DFT results

crystal & system & method & remark & log10 of the forward rate constant in s⁻¹ (200 °C) & log10 of the forward rate constant in s⁻¹ (300 °C) & log10 of the forward rate constant in s⁻¹ (400 °C) & log10 of the reaction probability per collision from the gas (300 °C, if the layer doesn't block it) \\
\hline
reaction Mo((CH3)3CN)2(N(CH3)2)2* → Mo(CH3C(CH2)(CH3)N)((CH3)3CN)(N(CH3)2)2* + H* on Mo(110) precovered with 4.6 O per nm² & 1.75 nm² cell & harmonic transition-state theory on optB88-vdW//rev-vdW-DF2 & the same calculation in rev-vdW-DF2 missed its lab check on clean surfaces' barriers; may be too fast, as any rise to the separated fragments isn't counted & 0.9 & 2.9 & 4.3 & 0.0 \\
the reaction Ru(CH2CHCHCH2)(PhEt)* → Ru(cyclo[C(CHCH3)CHCHCHCHCH])(CH2CHCHCH2)* + H* on Ru(0001) precovered with 1.3 PhEt per nm² & 1.59 nm² cell, PhEt: ethylbenzene & harmonic transition-state theory on r²SCAN+rVV10//rev-vdW-DF2 & the same calculation in rev-vdW-DF2 missed its lab check on clean surfaces' barriers; may be too fast, as any rise to the separated fragments isn't counted & 9.8 & 10.3 & 10.7 & 0.0 \\